Simulation summary

| Crystal | System | Method | Remark | Result |
|---|---|---|---|---|
| a-InGaZnO4 | O atom (bonded to 2 Ga and 1 Zn; to 1 In, 1 Ga and 1 Zn without the defect; 3.66 Å from the defect) at an O vacancy holding two H (charge 0; as one H on metal and a hydroxyl; the missing O was bonded to 3 In; nearest metals In at 2.0 Å, In at 2.1 Å, In at 2.3 Å, Zn at 3.0 Å and Zn at 3.2 Å) | r2SCAN | such values missed their lab check; a learned potential made the glass; it may ionize in a larger cell; includes a lasting rearrangement of the glass | quadrupole coupling C_Q of ¹⁷O 4.69 MHz; field-gradient asymmetry η 0.26 |
| amorphous In-Ga-Zn oxide (In:Ga:Zn = 4:2:3) | O atom (bonded to 2 In and 2 Zn at 1.92 to 2.17 Å), defect-free, quenched sample 2 | LAK on r2SCAN geometries | such values missed their lab check; a learned potential made the glass | quadrupole coupling C_Q of ¹⁷O 0.71 MHz |